Q: What does ωB97M-V/SMD//B3LYP-D4 give for HF/H$_{3}$PO$_{4}$-induced Si–N scission in Si(CH$_{2}$SiH$_{3}$)(OH)$_{2}$-NHSiH$_{3}$ (a cluster mimicking SiCN) in aqueous medium (reactants plus 3 explicit H2O, preformed etchant complex conc. 1 M, associative mechanism) (remark: this method missed its lab check)?
A: The Gibbs energy of the reactant complex relative to the separated reactants (25 °C) is 28.0 kJ/mol, the Gibbs energy of the first transition state relative to the separated reactants (Si-F forms and H transfer, 25 °C) is 44.0 kJ/mol, the Gibbs energy of the intermediate relative to the separated reactants (adduct, 25 °C) is -7.9 kJ/mol, the Gibbs energy of the second transition state relative to the separated reactants (Si-N breaks, 25 °C) is -2.9 kJ/mol and the Gibbs energy of the product complex relative to the separated reactants (25 °C) is -54.9 kJ/mol.

Q: What does harmonic transition-state theory on optB88-vdW//rev-vdW-DF2 give for the reaction Hacac* → acac* + H* on Ni/Si-terminated NiSi(010) (axes b < a < c) (Hacac: acetylacetone (enol), acac: acetylacetonate) (remark: the same calculation in rev-vdW-DF2 missed its lab check on barriers)?
A: The log10 of the forward rate constant in s⁻¹ (200 °C) is 11.3, the log10 of the forward rate constant in s⁻¹ (300 °C) is 11.7, the log10 of the forward rate constant in s⁻¹ (400 °C) is 11.9, the log10 of the backward rate constant in s⁻¹ (300 °C, per site at unit coverages) is 2.1 and the log10 of the reaction probability per collision from the gas (300 °C) is 0.0.

Q: What does rev-vdW-DF2 give for the band of the torsion of CH3 bonded to three Ru (mixed with the rock of CH3 bonded to three Ru; 3 modes per cell) at the reacting site after the step AlMe2* → AlMe* + Me* (earlier: AlMe3 monomer dissociates at its bond to Me) on bare Ru(0001) (1.0 nm² cell) (remark: not checked against measurements; one Me had left the Al atom beforehand, which the equation doesn't show; the product may have lower forms)?
A: The infrared intensity (per cell, field normal to the surface) is 0.0 km/mol.

Task: estimate the optB88-vdW on rev-vdW-DF2 geometries result for an ordered monolayer of the thiol C11H25NS (R-SH → RS* + ½ H2, R = 11-aminoundecyl) on bare (111)-oriented silver surface (grafting density 4.63 molecules/nm², 1 per simulation cell) (remark: this kind of calculation missed its lab check; without the metal adatoms that real thiolates bind; such changes were mostly too negative; noisy by about 0.05 eV).
Answer: change in work function on coating -1.06 eV

Task: estimate the optB88-vdW on rev-vdW-DF2 geometries result for an ordered monolayer of the amine C6H7N (R-NH2 → RNH2*, R = phenyl) on bare tetragonal SrTiO3(001), SrO-ended (grafting density 3.3 molecules/nm², 1 per simulation cell) (remark: this kind of calculation missed its lab check; such changes were mostly too negative).
Answer: change in work function on coating (the step in the vacuum level, with no band bending) 0.27 eV

Task: estimate the DFT-HSE06 result for a Hf atom (bonded to 1 N at 2.00 Å and 5 O at 2.00 to 2.31 Å; bonded to the added N; 0.6 Å into the orthorhombic Hf0.5Zr0.5O2 from the interface) at an O vacancy with added N (charge -1; 0.8 Å into the orthorhombic Hf0.5Zr0.5O2 from the interface) in a stack of o-Hf$_{0.5}$Zr$_{0.5}$O$_{2}$(100)/a-SiO$_{2}$ heterostructure (remark: one small model of the interface; the alloy is an ordered stand-in).
Answer: intrinsic-atomic-orbital (IAO) charge of Hf (ground state) 1.50 e

Q: What does rev-vdW-DF2 give for an ordered monolayer of the carboxylic acid C19H38O2 (R-COOH → RCOO* + ½ H2, R = octadecyl) on bare (100) surface of ZrN (grafting density 3.18 molecules/nm², 1 per simulation cell) (remark: this kind of calculation missed its lab check)?
A: The monolayer thickness (from the uncoated surface's top atom to the molecules', not counting H) is 15.7 Å.

Task: estimate the transition-state theory on rev-vdW-DF2//r2SCAN+rVV10 result for the ligand transfer F* + SiCl(CH3)3 → Cl* + SiF(CH3)3, which hands Cl to a top Si atom (originally bonded to 3 O and 1 F) on non-crystalline SiO$_{2}$ with 4.1 F atoms per square nanometre (simulation cell with a 1.45 nm² cross-section parallel to the surface) (remark: r2SCAN+rVV10 missed its lab check on barriers; one patch of a glass that a learned potential made; the surface is metastable, as it has a lower form).
Answer: log10 of the rate of crossing the barrier in s⁻¹ (from the gas at 1 Torr, per free site, 150 °C) -16.6, log10 of the rate of crossing the barrier in s⁻¹ (from the gas at 1 Torr, per free site, 250 °C) -13.4, log10 of the rate of crossing the barrier in s⁻¹ (from the gas at 1 Torr, per free site, 350 °C) -11.2, log10 of the rate constant of crossing the barrier in s⁻¹ (from the adsorbed state, 150 °C) -8.7, log10 of the rate constant of crossing the barrier in s⁻¹ (from the adsorbed state, 250 °C) -4.9 and log10 of the rate constant of crossing the barrier in s⁻¹ (from the adsorbed state, 350 °C) -2.3

Q: What does RPBE//r2SCAN+rVV10 give for the reaction C(CH3)3* → H* + CH2C(CH3)2(g) (β-hydride elimination; the group's β H atom goes to the As atom that bore the alkyl) at two atoms of one trimer (As-C(CH3)3 and bare As) on otherwise clean GaAs(111)B-2×2 (cell cross-section 1.66 nm² parallel to the surface) (remark: not checked against measurements; other bonds change too; the initial surface has a lower form)?
A: The reaction energy (to the separated products) is 0.42 eV and the reaction energy (to the adsorbed products, before desorption) is 0.62 eV.

Task: estimate the DFT-HSE06 result for a Co-for-Ti substitution in anatase titania (charge +1, spin 1, about Cs symmetry, nucleus: O with 1 Co at 1.77 Å and 2 Ti at 2.01 Å, 1.77 Å from the atom with the most spin) (remark: a lower, rearranged state exists).
Answer: isotropic ¹⁷O hyperfine coupling a -6.72 MHz, axial ¹⁷O hyperfine coupling b (A∥ = a + 2b) -14.7 MHz, quadrupole coupling eQVzz/h of ¹⁷O -5.05 MHz, field-gradient asymmetry η 0.06, net spin on the atom (in its Voronoi cell) 0.126 electrons and net s spin on the atom (in its PAW sphere) 0.002 electrons

Task: estimate the r2SCAN-D4/SMD//B3LYP-D4 result for the aqueous cleavage of the B-N bond of B(NH2)2-NHB(NH2)2 (a cluster model of boron nitride) by water (3 further explicit waters, in pure water, associative path) (remark: this method missed its lab check).
Answer: Gibbs energy of the product complex relative to the separated reactants (25 °C) -22.2 kJ/mol

Task: estimate the DD-PBE0 on HSE06 geometries result for interstitial Ta in alpha-Al2O3 (R-3c) (charge -1, spin 1, about C1 symmetry, nucleus: Al with 4 O at 1.81 to 1.91 Å, 2.34 Å from the atom with the most spin) (remark: this charge is never the stable one; the ground state is unsure).
Answer: quadrupole coupling eQVzz/h of ²⁷Al -16.6 MHz and net spin on the atom (in its Voronoi cell) 0.048 electrons

Task: estimate the DFT-r2SCAN result for interstitial O at the Σ5 (310)[001] symmetric tilt grain boundary in θ-CuAl2 (GB solute coverage = 1.1 atoms nm⁻²) (remark: may include another fault beside the boundary).
Answer: shortest O-Al distance 1.91 Å and expansion normal to the boundary, relative to the clean one 0.05 Å

Task: estimate the r2SCAN-D4/SMD//B3LYP-D4 result for Ge cluster model Ge(OH)$_{2}$F-GeH$_{3}$ undergoing Ge-Ge oxidation by peroxyacetic acid in water (3 further explicit waters, etchant at 1 mol/L, a second alternative to the lowest path found, multistep oxidation) (remark: this method missed its lab check; ωB97M-V's barriers for Ge and SiGe are far above those from measured etch rates).
Answer: Gibbs energy barrier at 25 °C (largest rise from the reactants or any minimum reached first) 50.7 kJ/mol

Task: estimate the LAK ΔSCF on r2SCAN geometries result for a Ga atom (with a share of the trapped electrons; neighbours O at 1.87, 1.88 and 1.93 Å; nearest metal Ga at 2.40 Å; 1.57 Å from the defect) at an O vacancy (charge 0; the missing O was bonded to 3 Ga; nearest metals Ga at 1.4 Å, Ga at 1.6 Å, Ga at 2.6 Å, Ga at 3.3 Å and Ga at 3.3 Å) in amorphous gallium zinc oxide with an atomic Ga:Zn ratio of 5:1 (remark: not checked against measurements; a learned potential made the glass; includes a lasting rearrangement of the glass).
Answer: core-level Ga 2p binding-energy shift (relative to its element's mean in the defect-free film) -0.32 eV

Task: estimate the DD-PBE0 on r2SCAN geometries result for amorphous Si$_{4}$O$_{5}$N$_{2}$ with one added Ni atom (charge 0 e, most stable site in each amorphous cell, cell-averaged) (remark: not checked against measurements; a learned potential made the glass).
Answer: solution energy (against a free Ni atom) -1.72 eV